First-principles data

| formula | symmetry | case | theory | remark | surface formation energy [J/m^2] |
|---|---|---|---|---|---|
| Mg₂Zn₂Al(100) surface | P4/mbm, tetragonal | 9.9 Å film | N12 | - | 1.16 |
| ordered MgSn₀.₅Si₀.₅P₂(100) surface | I4̄, tetragonal | 14.5 Å film | PBEsol | - | 0.95 |
| V₁₁Ir(001) surface | Immm, orthorhombic | 18.7 Å film | PBEsol | - | 2.99 |
| Nb₄InC₂P(112̄0) surface | P6̄m2, hexagonal | 4.8 Å film | SevenNet-0 (machine-learned potential) | - | 1.88 |
| AuPd₂InSn₂(101̄0) surface | P3̄m1, trigonal | 15.9 Å film | HSE06 | doubtful: it includes the strain energy of another functional's geometry | 0.37 |
| ordered Na₀.₅Li₀.₅BeP(112̄0) surface | P3̄m1, trigonal | 3.6 Å film | HSEsol | doubtful: it includes the strain energy of another functional's geometry | 0.70 |
| BaMg₃(0001) surface | P6₃/mmc, hexagonal | 10.7 Å film | SevenNet-0 (machine-learned potential) | - | 0.37 |
| IrSbP(001) surface | P2₁/c, monoclinic | 8.6 Å film | PET-OMat-S (machine-learned potential) | - | 1.15 |
| Ru₃Ni(112̄0) surface | P6̄m2, hexagonal | 6.7 Å film | HISS | doubtful: it includes the strain energy of another functional's geometry | 3.39 |
| Ag₃AsSe₄(100) surface | Pmn2₁, orthorhombic | 11.9 Å film | LDA | doubtful: it includes the strain energy of another functional's geometry | 0.35 |
| Ba₂LaRhO₆(110) surface | Fm3̄m, cubic | 6.0 Å film | r2SCAN | - | 1.02 |
| ReB2-type RuB₂(101̄0) surface | - | 7.5 Å film | SevenNet-l3i5 (machine-learned potential) | - | 1.90 |